Simulation summary

The I<sub>1</sub> stacking fault on (0001) in hexagonal InN (indium nitride) (space group P6<sub>3</sub>mc, no. 186) (stretched by 3% perpendicular to the plane, with the work term for that constant stress included) was studied in HSE06 on r²SCAN geometries, where its step in an electron's potential energy across the fault (going towards the cation face) equals -0.082 eV. Within HSE06 on r²SCAN geometries, the I<sub>1</sub> stacking fault on (0001) in hexagonal InP (indium phosphide) (space group P6<sub>3</sub>mc, no. 186) is found to have a step in an electron's potential energy across the fault (going towards the cation face) of -0.019 eV. The I<sub>2</sub> stacking fault on (0001) in hexagonal ZnO (zinc oxide) (space group P6<sub>3</sub>mc, no. 186) was studied in LDA on r²SCAN geometries, where its step in an electron's potential energy across the fault (going towards the cation face) equals -0.147 eV. Within LDA on r²SCAN geometries, the extrinsic stacking fault on (111) in BN (space group F-43m) is found to have a step in an electron's potential energy across the fault (going towards the cation face) of 0.073 eV. The three-layer twin on (111) in cubic GaP (gallium phosphide) (space group F-43m, no. 216) (both boundaries taken together) was studied in PBEsol on r²SCAN geometries, where its step in an electron's potential energy across the fault (going towards the cation face) equals -0.013 eV. The (0001) lamella of four cubic-stacked layers in hexagonal GaAs (gallium arsenide) (space group P6<sub>3</sub>mc, no. 186) (both boundaries taken together) was studied in HSE06 on r²SCAN geometries, where its step in an electron's potential energy across the fault (going towards the cation face) equals -0.010 eV. Within PBEsol on r²SCAN geometries, the I<sub>1</sub> stacking fault on (0001) in hexagonal GaN (gallium nitride) (space group P6<sub>3</sub>mc, no. 186) (ε<sub>∥</sub> = −2% (biaxial, in-plane, tension positive)) is found to have a step in an electron's potential energy across the fault (going towards the cation face) of -0.063 eV. The four-layer hexagonal inclusion on (111) in cubic BeTe (beryllium telluride) (space group F-43m, no. 216) (both boundaries taken together) was studied in LDA on r²SCAN geometries, where its step in an electron's potential energy across the fault (going towards the cation face) equals -0.104 eV. Within LDA on r²SCAN geometries, the intrinsic stacking fault on (111) in ZnS (space group F-43m) (under 3% tensile strain along the plane's normal, counting the work against that constant stress) is found to have a step in an electron's potential energy across the fault (going towards the cation face) of 0.004 eV. Within HSE06 on r²SCAN geometries, the (111) intrinsic stacking fault in cubic SiC (silicon carbide) (space group F-43m, no. 216) (ε<sub>⊥</sub> = −3% (tension positive), energies as enthalpies at the resulting constant normal stress) is found to have a step in an electron's potential energy across the fault (going towards the cation face) of 0.342 eV. The (111) extrinsic stacking fault in cubic AlSb (aluminum antimonide) (space group F-43m, no. 216) was studied in PBEsol on r²SCAN geometries, where its step in an electron's potential energy across the fault (going towards the cation face) equals 0.009 eV. The intrinsic stacking fault on (111) in ZnSe (space group F-43m) (under 3% tensile strain along the plane's normal, counting the work against that constant stress) was studied in PBEsol on r²SCAN geometries, where its step in an electron's potential energy across the fault (going towards the cation face) equals 0.006 eV. Within LDA on r²SCAN geometries, the three-layer twin on (111) in cubic AlP (aluminum phosphide) (space group F-43m, no. 216) (both boundaries taken together) is found to have a step in an electron's potential energy across the fault (going towards the cation face) of 0.060 eV. The intrinsic stacking fault on (111) in ZnTe (space group F-43m) (under 3% tensile strain along the plane's normal, counting the work against that constant stress) was studied in PBEsol on r²SCAN geometries, where its step in an electron's potential energy across the fault (going towards the cation face) equals -0.018 eV. Within HSE06 on r²SCAN geometries, the twin lamella three spacings thick on (111) in BP (space group F-43m) (both faces together) is found to have a step in an electron's potential energy across the fault (going towards the cation face) of -0.098 eV. The (111) CTB in cubic AlAs (aluminum arsenide) (space group F-43m, no. 216) (rotation twin, +2% biaxial in-plane strain (tension positive)) was studied in PBEsol on r²SCAN geometries, where its step in an electron's potential energy across the fault (going towards the cation face) equals 0.033 eV. Within HSE06 on r²SCAN geometries, the I<sub>2</sub> stacking fault on (0001) in hexagonal AlN (aluminum nitride) (space group P6<sub>3</sub>mc, no. 186) (stretched by 3% perpendicular to the plane, with the work term for that constant stress included) is found to have a step in an electron's potential energy across the fault (going towards the cation face) of -0.414 eV. Within LDA on r²SCAN geometries, the (111) intrinsic stacking fault in cubic InAs (indium arsenide) (space group F-43m, no. 216) (stretched by 3% perpendicular to the plane, with the work term for that constant stress included) is found to have a step in an electron's potential energy across the fault (going towards the cation face) of 0.009 eV. The (111) CTB in cubic InSb (indium antimonide) (space group F-43m, no. 216) (rotational twin, ε<sub>zz</sub> = +3% (z normal to the twin plane), with the work term at that fixed stress included) was studied in HSE06 on r²SCAN geometries (remark: the cell has little or no gap), where its step in an electron's potential energy across the fault (going towards the cation face) equals -0.001 eV.